Relaxed structures from a DFT study of Ge on As's site at the B core of the 90° Shockley partial in BAs (F-43m)

They can include metastable forms and reference structures, such as a clean host or a free molecule. Learned potentials proposed many of the starting structures, and made any amorphous part.

The defect in the dipole's cell (As287B288Ge, charge -1), relaxed in r2SCAN:
576
Lattice="16.5858 -16.6472 0.0114 18.557 16.6472 -0.0169 0 0 13.5337" pbc="T T T"
As 17.331 -14.205 0.022
B 19.243 -13.496 0.022
As 13.288 -11.441 0.016
As 19.155 -11.424 0.015
B 15.241 -10.737 0.017
B 21.072 -10.703 0.01
As 9.283 -8.676 0.018
As 15.204 -8.654 0.013
As 21.042 -8.65 0.008
B 17.163 -7.965 0.012
As 17.179 -5.889 0.012
As 22.987 -5.917 0.003
B 24.933 -5.26 0.02
B 7.261 -5.167 0.013
B 13.26 -5.172 0.008
B 19.143 -5.203 0.008
As 24.965 -3.209 0.03
As 13.34 -3.082 0.02
As 19.224 -3.129 0.009
B 3.216 -2.431 0.024
B 15.356 -2.419 0.004
B 21.196 -2.449 0.001
As 15.572 -0.342 0.025
B 0.989 0.354 0.032
B 17.557 0.351 0.004
As 17.791 2.423 0.009
As 29.999 2.378 0.016
As 6.493 2.487 0.004
As 12.062 2.55 0.024
B 25.823 3.016 0.035
B 19.78 3.118 0.006
B 31.941 3.129 0.01
B 13.999 3.177 0.01
As 25.848 5.134 0.016
As 14.075 5.226 0.009
As 19.888 5.193 0.006
B 27.84 5.848 0.004
B 16.018 5.903 0.006
B 21.87 5.876 0.009
As 10.251 7.976 -0.007
As 16.052 7.963 0.006
As 21.906 7.962 0.006
B 12.19 8.637 0.015
B 17.992 8.66 0.003
B 23.874 8.656 0.011
As 12.182 10.676 0.031
As 17.977 10.731 0.001
As 23.864 10.754 0.003
B 14.104 11.374 -0.004
B 19.914 11.432 0.001
As 19.839 13.509 0.001
B 15.941 14.179 -0.007
B 26.906 -2.582 0.108
As 2.991 -0.339 0.064
B 6.747 0.394 0.073
B 11.605 0.567 0.301
As 27.212 -0.588 0.409
B 9.949 0.558 0.992
As 29.49 -0.555 1.545
As 9.327 2.535 1.526
B 10.283 -5.124 1.647
Ge 10.302 -3.004 1.584
B 7.364 5.967 1.642
As 14.411 -14.213 1.71
B 16.337 -13.5 1.713
As 16.239 -11.428 1.708
As 22.042 -11.398 1.692
B 12.259 -10.78 1.707
B 18.175 -10.731 1.706
As 12.236 -8.669 1.699
As 18.138 -8.659 1.702
As 23.932 -8.65 1.678
B 8.285 -7.962 1.709
B 14.213 -7.967 1.706
B 20.08 -7.962 1.7
B 25.875 -8.004 1.695
As 25.873 -5.976 1.705
As 14.226 -5.871 1.706
As 20.095 -5.898 1.7
As 8.304 -5.839 1.696
B 16.212 -5.194 1.705
B 22.045 -5.219 1.696
As 22.112 -3.152 1.698
As 4.25 -3.102 1.717
As 16.292 -3.113 1.708
B 29.702 -2.581 1.696
B 24.064 -2.491 1.714
B 6.208 -2.369 1.727
B 18.283 -2.428 1.7
B 12.374 -2.35 1.681
As 18.479 -0.354 1.691
As 24.236 -0.408 1.682
B 20.482 0.341 1.668
B 33.233 0.347 1.684
B 14.693 0.37 1.727
As 14.9 2.441 1.703
As 20.742 2.41 1.69
As 3.643 2.453 1.706
B 28.873 2.985 1.704
B 16.861 3.128 1.702
B 22.777 3.075 1.692
B 5.52 3.194 1.686
B 11.177 3.305 1.685
As 28.829 5.122 1.695
As 16.964 5.198 1.698
As 22.857 5.166 1.696
As 11.204 5.307 1.692
B 24.857 5.833 1.716
B 13.141 5.935 1.698
B 18.925 5.892 1.697
As 13.158 7.971 1.705
As 18.965 7.968 1.696
As 24.877 7.953 1.702
B 15.089 8.657 1.698
B 20.923 8.663 1.696
As 15.073 10.711 1.697
As 20.912 10.747 1.694
B 16.993 11.418 1.693
B 22.866 11.457 1.695
As 16.92 13.486 1.686
B 18.83 14.199 1.69
As 18.619 16.291 1.697
B 27.804 -5.32 1.754
As 27.799 -3.293 1.798
As 12.735 -0.292 1.767
B 3.969 0.374 1.768
As 26.738 2.314 1.775
As 6.039 -0.269 1.864
B 26.193 0.285 1.937
As 9.845 -0.252 3.028
B 8.351 3.277 3.247
B 9.4 -2.306 3.293
As 32.28 -0.384 3.343
B 23.303 0.305 3.345
B 30.237 0.311 3.317
As 8.331 5.298 3.313
As 17.336 -14.204 3.404
B 19.245 -13.491 3.406
As 13.284 -11.448 3.396
As 19.154 -11.426 3.397
B 15.239 -10.742 3.397
B 21.074 -10.721 3.391
As 9.281 -8.679 3.397
As 15.203 -8.66 3.395
As 21.039 -8.665 3.389
B 11.254 -7.951 3.391
B 17.163 -7.969 3.394
B 22.97 -7.981 3.376
As 17.18 -5.893 3.393
As 22.973 -5.942 3.386
As 11.252 -5.835 3.358
B 24.914 -5.317 3.391
B 13.248 -5.155 3.397
B 19.142 -5.203 3.391
B 7.313 -5.106 3.394
As 24.928 -3.298 3.397
As 30.641 -3.209 3.407
As 13.309 -3.056 3.394
As 19.222 -3.131 3.389
As 7.307 -2.966 3.397
B 3.199 -2.435 3.4
B 15.34 -2.411 3.408
B 21.186 -2.446 3.386
As 21.349 -0.37 3.372
As 2.974 -0.342 3.414
As 15.553 -0.336 3.439
B 0.997 0.356 3.391
B 11.787 0.392 3.438
B 17.563 0.352 3.409
As 17.796 2.424 3.392
As 23.714 2.364 3.414
As 29.968 2.385 3.376
As 12.025 2.477 3.371
As 6.471 2.556 3.393
B 13.974 3.142 3.391
B 19.788 3.116 3.386
B 31.928 3.118 3.377
As 25.843 5.129 3.433
As 14.062 5.207 3.389
As 19.893 5.195 3.386
B 27.84 5.841 3.396
B 16.01 5.891 3.389
B 21.877 5.879 3.387
B 10.251 5.969 3.376
As 10.251 7.992 3.388
As 16.047 7.954 3.387
As 21.915 7.972 3.385
B 12.194 8.638 3.401
B 17.988 8.655 3.387
B 23.89 8.674 3.389
As 12.189 10.669 3.421
As 17.973 10.726 3.384
As 23.892 10.787 3.383
B 14.101 11.384 3.396
B 19.908 11.427 3.384
As 19.83 13.502 3.38
B 15.939 14.18 3.376
B 26.826 -2.594 3.506
B 25.813 3.009 3.477
B 6.927 0.562 3.692
As 26.516 -0.591 3.808
B 8.574 0.56 4.397
As 24.225 -0.564 4.93
As 9.188 2.522 4.927
As 10.282 -2.999 5.034
B 33.222 0.346 5.047
B 7.372 5.955 5.03
As 14.396 -14.217 5.089
B 16.329 -13.507 5.094
As 16.234 -11.433 5.091
As 22.039 -11.39 5.09
B 12.284 -10.75 5.09
B 18.172 -10.736 5.09
As 12.253 -8.656 5.079
As 18.134 -8.665 5.087
As 23.936 -8.653 5.065
B 8.29 -7.965 5.09
B 14.222 -7.959 5.085
B 20.075 -7.972 5.082
B 25.873 -7.987 5.087
As 25.873 -5.957 5.096
As 14.235 -5.87 5.08
As 20.086 -5.912 5.083
As 8.293 -5.841 5.083
B 27.808 -5.305 5.123
B 16.219 -5.194 5.085
B 22.031 -5.241 5.077
B 10.278 -5.122 5.061
As 22.081 -3.192 5.078
As 4.223 -3.122 5.087
As 16.307 -3.117 5.086
B 24.022 -2.577 5.074
B 29.661 -2.506 5.087
B 6.154 -2.374 5.078
B 12.336 -2.351 5.114
B 18.294 -2.427 5.084
As 18.493 -0.352 5.092
As 29.48 -0.411 5.056
B 20.473 0.347 5.072
B 3.848 0.37 5.12
B 14.577 0.37 5.144
As 14.883 2.438 5.09
As 20.73 2.418 5.083
As 3.64 2.459 5.088
B 16.856 3.121 5.082
B 22.748 3.098 5.084
B 28.955 3.088 5.096
B 5.524 3.213 5.09
B 11.128 3.177 5.058
As 11.175 5.235 5.063
As 16.961 5.195 5.081
As 22.847 5.182 5.084
As 28.88 5.176 5.083
B 13.12 5.9 5.081
B 18.925 5.887 5.079
B 24.845 5.858 5.1
As 13.146 7.949 5.088
As 18.964 7.963 5.078
As 24.873 7.967 5.085
B 15.084 8.638 5.079
B 20.921 8.656 5.078
As 15.074 10.693 5.078
As 20.906 10.738 5.074
B 16.992 11.416 5.075
B 22.857 11.443 5.074
As 16.924 13.489 5.07
B 18.837 14.199 5.072
As 18.632 16.291 5.06
As 27.798 -3.274 5.159
As 5.801 -0.29 5.171
As 12.496 -0.262 5.237
As 26.987 2.349 5.164
B 27.53 0.307 5.325
As 8.678 -0.269 6.403
As 11.27 -5.853 6.747
B 9.142 -2.333 6.668
As 21.428 -0.379 6.729
As 32.357 -0.376 6.749
B 23.481 0.306 6.701
B 30.414 0.306 6.717
As 23.753 2.374 6.745
B 8.348 3.259 6.66
As 8.322 5.284 6.717
As 17.331 -14.205 6.789
B 19.243 -13.496 6.789
As 13.289 -11.442 6.783
As 19.155 -11.424 6.782
B 15.241 -10.737 6.784
B 21.072 -10.703 6.777
As 9.283 -8.676 6.782
As 15.204 -8.655 6.779
As 21.042 -8.65 6.775
B 11.258 -7.962 6.768
B 17.163 -7.966 6.779
B 22.978 -7.964 6.759
As 17.179 -5.889 6.779
As 22.987 -5.916 6.77
B 24.933 -5.26 6.786
B 7.259 -5.17 6.775
B 13.264 -5.175 6.773
B 19.144 -5.203 6.776
As 24.965 -3.209 6.797
As 30.642 -3.225 6.762
As 7.192 -3.077 6.768
As 13.34 -3.087 6.772
As 19.225 -3.129 6.776
B 3.212 -2.431 6.791
B 15.356 -2.416 6.775
B 21.197 -2.449 6.768
As 2.99 -0.34 6.83
As 15.572 -0.341 6.789
B 0.988 0.354 6.799
B 6.745 0.391 6.843
B 17.558 0.351 6.771
As 17.791 2.423 6.776
As 29.999 2.377 6.783
As 6.494 2.486 6.771
As 12.062 2.552 6.79
B 25.823 3.016 6.802
B 19.78 3.118 6.773
B 31.941 3.128 6.777
B 13.999 3.177 6.776
As 25.849 5.135 6.782
As 14.075 5.226 6.776
As 19.888 5.193 6.773
B 27.841 5.848 6.771
B 10.25 5.947 6.752
B 16.018 5.903 6.772
B 21.871 5.876 6.776
As 10.251 7.977 6.76
As 16.052 7.963 6.773
As 21.905 7.962 6.773
B 12.19 8.637 6.781
B 17.992 8.66 6.769
B 23.875 8.655 6.777
As 12.182 10.676 6.798
As 17.976 10.731 6.768
As 23.86 10.753 6.769
B 14.104 11.374 6.763
B 19.913 11.432 6.768
As 19.836 13.508 6.768
B 15.941 14.179 6.759
B 26.907 -2.582 6.875
B 11.605 0.568 7.061
As 27.212 -0.588 7.176
B 9.951 0.562 7.759
As 29.49 -0.555 8.312
As 9.327 2.539 8.292
As 23.932 -8.649 8.445
B 10.284 -5.124 8.415
As 10.303 -3.006 8.356
B 12.388 -2.356 8.449
As 24.237 -0.408 8.449
B 20.483 0.342 8.435
B 7.364 5.969 8.409
As 14.411 -14.215 8.477
B 16.337 -13.501 8.48
As 16.24 -11.428 8.474
As 22.042 -11.398 8.459
B 12.259 -10.782 8.473
B 18.176 -10.731 8.473
As 12.237 -8.669 8.466
As 18.139 -8.66 8.469
B 8.292 -7.962 8.476
B 14.214 -7.968 8.473
B 20.081 -7.963 8.467
B 25.875 -8.003 8.462
As 25.874 -5.976 8.472
As 14.229 -5.873 8.473
As 20.096 -5.899 8.467
As 8.292 -5.836 8.463
B 27.804 -5.32 8.521
B 16.213 -5.194 8.472
B 22.046 -5.219 8.463
As 22.113 -3.152 8.464
As 4.244 -3.103 8.484
As 16.293 -3.114 8.475
B 29.702 -2.581 8.463
B 24.065 -2.491 8.481
B 6.201 -2.368 8.496
B 18.285 -2.428 8.467
As 18.48 -0.354 8.458
As 12.727 -0.284 8.534
B 33.232 0.347 8.451
B 3.966 0.374 8.534
B 14.694 0.364 8.492
As 26.739 2.314 8.542
As 14.898 2.44 8.47
As 20.742 2.411 8.457
As 3.643 2.454 8.473
B 28.874 2.984 8.471
B 16.861 3.125 8.468
B 22.779 3.076 8.459
B 5.52 3.194 8.454
B 11.178 3.305 8.451
As 28.829 5.122 8.462
As 16.963 5.197 8.465
As 22.858 5.168 8.463
As 11.203 5.308 8.459
B 24.859 5.835 8.483
B 13.141 5.935 8.465
B 18.925 5.891 8.464
As 13.158 7.971 8.472
As 18.964 7.967 8.463
As 24.878 7.956 8.469
B 15.088 8.656 8.464
B 20.923 8.662 8.463
As 15.072 10.711 8.464
As 20.91 10.746 8.461
B 16.993 11.418 8.459
B 22.864 11.456 8.462
As 16.919 13.486 8.453
B 18.828 14.199 8.457
As 18.618 16.29 8.464
As 27.8 -3.293 8.565
As 6.035 -0.268 8.633
B 26.194 0.284 8.704
As 9.846 -0.24 9.796
B 8.351 3.278 10.014
B 22.97 -7.981 10.143
As 11.256 -5.831 10.139
B 9.414 -2.303 10.057
As 21.35 -0.37 10.138
As 32.28 -0.384 10.11
B 23.303 0.306 10.112
B 30.237 0.311 10.084
As 29.968 2.385 10.143
As 12.025 2.479 10.139
B 31.929 3.117 10.143
As 8.331 5.299 10.079
B 10.25 5.969 10.143
As 19.827 13.502 10.146
B 15.938 14.18 10.143
As 17.335 -14.204 10.171
B 19.245 -13.491 10.173
As 13.284 -11.45 10.163
As 19.154 -11.426 10.164
B 15.239 -10.743 10.164
B 21.074 -10.72 10.158
As 9.281 -8.68 10.166
As 15.204 -8.66 10.162
As 21.039 -8.665 10.156
B 11.253 -7.952 10.153
B 17.163 -7.969 10.161
As 17.18 -5.893 10.16
As 22.973 -5.942 10.153
B 24.914 -5.316 10.158
B 13.253 -5.159 10.166
B 19.143 -5.203 10.158
B 7.311 -5.109 10.166
As 24.929 -3.298 10.164
As 30.641 -3.209 10.175
As 13.307 -3.063 10.177
As 19.224 -3.131 10.156
As 7.299 -2.972 10.161
B 3.195 -2.435 10.167
B 15.34 -2.409 10.171
B 21.187 -2.446 10.152
As 2.972 -0.342 10.182
As 15.552 -0.335 10.207
B 0.996 0.356 10.157
B 11.79 0.393 10.211
B 17.563 0.352 10.176
As 17.796 2.424 10.16
As 23.714 2.364 10.181
As 6.47 2.557 10.16
B 25.813 3.009 10.243
B 13.974 3.141 10.159
B 19.788 3.116 10.152
As 25.844 5.129 10.201
As 14.062 5.207 10.156
As 19.893 5.195 10.153
B 27.84 5.84 10.162
B 16.01 5.89 10.156
B 21.878 5.879 10.154
As 10.251 7.993 10.154
As 16.046 7.954 10.154
As 21.914 7.972 10.152
B 12.194 8.638 10.168
B 17.988 8.654 10.154
B 23.89 8.674 10.157
As 12.189 10.669 10.188
As 17.972 10.726 10.151
As 23.888 10.786 10.151
B 14.101 11.383 10.163
B 19.907 11.426 10.151
B 26.826 -2.594 10.273
B 6.925 0.561 10.46
As 26.516 -0.591 10.575
B 8.569 0.556 11.173
As 24.225 -0.564 11.697
As 9.189 2.521 11.692
As 12.254 -8.657 11.844
As 23.936 -8.653 11.832
B 20.075 -7.972 11.849
As 20.086 -5.912 11.85
B 22.031 -5.241 11.844
B 10.278 -5.123 11.838
As 22.081 -3.192 11.845
As 4.222 -3.122 11.849
As 10.282 -3 11.816
B 24.022 -2.577 11.841
B 18.294 -2.427 11.848
As 29.48 -0.411 11.823
B 20.472 0.347 11.838
B 33.222 0.346 11.814
As 20.73 2.418 11.85
B 16.856 3.121 11.85
B 11.128 3.176 11.826
As 11.175 5.234 11.83
As 16.961 5.195 11.848
As 28.88 5.176 11.85
B 13.12 5.9 11.848
B 18.925 5.887 11.846
B 7.372 5.955 11.797
As 18.964 7.963 11.845
B 15.084 8.638 11.846
B 20.921 8.655 11.845
As 15.074 10.693 11.845
As 20.906 10.738 11.841
B 16.992 11.416 11.842
B 22.856 11.443 11.842
As 16.924 13.489 11.837
B 18.837 14.199 11.839
As 18.632 16.291 11.827
As 14.396 -14.217 11.856
B 16.329 -13.507 11.861
As 16.234 -11.433 11.858
As 22.039 -11.389 11.857
B 12.284 -10.751 11.853
B 18.172 -10.736 11.857
As 18.134 -8.665 11.854
B 8.29 -7.965 11.858
B 14.222 -7.959 11.851
B 25.873 -7.987 11.854
As 25.873 -5.957 11.863
As 14.235 -5.871 11.853
As 8.293 -5.841 11.855
B 27.808 -5.305 11.89
B 16.219 -5.194 11.851
As 27.798 -3.274 11.926
As 16.307 -3.117 11.853
B 29.661 -2.506 11.854
B 6.153 -2.375 11.851
B 12.335 -2.352 11.892
As 18.492 -0.352 11.858
As 5.799 -0.289 11.939
B 3.846 0.371 11.886
B 14.576 0.37 11.913
As 26.987 2.348 11.931
As 14.883 2.438 11.859
As 3.639 2.46 11.854
B 22.748 3.098 11.851
B 28.955 3.088 11.862
B 5.523 3.214 11.857
As 22.847 5.182 11.851
B 24.845 5.858 11.867
As 13.146 7.949 11.855
As 24.873 7.966 11.853
As 12.495 -0.263 12.011
B 27.53 0.307 12.091
As 8.676 -0.274 13.167
B 9.142 -2.328 13.444
B 8.348 3.256 13.427
B 11.261 -7.964 13.528
B 22.978 -7.964 13.527
As 11.266 -5.859 13.527
As 30.643 -3.224 13.529
As 7.201 -3.072 13.529
As 21.427 -0.379 13.496
As 32.357 -0.376 13.516
B 23.48 0.306 13.468
B 30.414 0.306 13.484
As 23.752 2.373 13.512
As 8.323 5.282 13.483
B 10.25 5.946 13.519
